DFT results

With r²SCAN+U shifted to the HSE06 gap, we obtain for iron pyroborate (space group P-1, #2) a refractive index at 589 nm in a direction 30° from the a axis of 1.75, a n(589 nm) at 45° from the b axis of 1.82 and a n at 589 nm along the indicatrix axis 51° from the crystallographic c axis of 1.85.